{"formula": "wurtzite GaN", "sg": "P63mc", "case": "Ge on N's site, charge +1, spin 1, about C3v symmetry, nucleus: Ga with 4 N at 1.92 to 1.96 Å, 4.98 Å from the atom with the most spin, mean of 6 alike", "xc": "r²SCAN on HSE06 geometries", "remark": "the isotropic part lacks core polarization; in a test radical the isotropic part was over 25% off the all-electron value", "Fermi contact term for ⁶⁹Ga [MHz]": 9.32, "axial hyperfine coupling constant b of ⁶⁹Ga (with A∥ = a + 2b) [MHz]": 2.28}